DFT results

| Formula | System | Method | Remark | Bader charge of Hf (ground state) [e] | Bader charge of Hf (with the core hole, counting its charge) [e] |
|---|---|---|---|---|---|
| fluorinated (-111) surface of monoclinic HfO2 with 18.3 F atoms per nm² | surface Hf atom (bonded to 3 O and 4 F, and to O of the adsorbate; 2.1 Å below the adsorbate-free surface's top heavy atom) beside intact adsorbed H2O, θ = 0.76 nm⁻² | r2SCAN on r2SCAN+rVV10 geometries | the surface is metastable, as it has a lower form; a bond of the surface opens | 2.73 | 2.92 |